Computed values

At the r2SCAN ΔSCF level, an O atom (neighbours Ga at 1.82 Å (which has 4 O), In at 2.19 Å (5 O), In at 2.22 Å (5 O)) in amorphous InGaZnO4 of low density (4.75 g/cm³) (defect-free, quenched sample 4) (remark: not checked against measurements; a learned potential made the glass) shows a core-level O 1s binding-energy shift (relative to its element's mean in the defect-free film) of -0.57 eV.